HfPb2 (space group P4/nmm, No. 129) was studied in r²SCAN, where its lowest q = 0 optical phonon frequency ν_opt (minus sign if imaginary) equals 22.09 cm⁻¹.